Computed values

Formula; Symmetry; Case; Functional; Total spin-up minus spin-down population of the N atoms [electrons]; Total spin-up minus spin-down population of the Si atoms [electrons]; Total spin-up minus spin-down population of the Ti atoms [electrons]
β-trisilicon tetranitride; P6_3/m; Ti_i center, +2 charge state, S = 1, near-S6 symmetry; hybrid DFT (HSE06); 0.14; 0.09; 1.76